Simulation summary

According to r²SCAN+rVV10, Be2ClF7 (space group Ama2, #40) has a heat of formation of -2.37 eV/atom.